[r2SCAN+U] ZnMnSnO4 in P4122: nearest neighbours (Zn–O) = 1.98 Å, nearest neighbours (Sn–O) = 2.04 Å, nearest neighbours (Mn–O) = 2.12 Å
[DFT-r2SCAN] Rb3YbF6 in P21/c: nearest neighbours (Yb–F) = 2.14 Å, nearest neighbours (Rb–F) = 2.72 Å
[DFT-r2SCAN] SrPtZn in P4/nmm: nearest neighbours (Pt–Zn) = 2.60 Å, nearest neighbours (Sr–Pt) = 3.25 Å
[DFT-r2SCAN] Cu2RhTe4 in Imma: nearest neighbours (Cu–Te) = 2.54 Å, nearest neighbours (Rh–Te) = 2.64 Å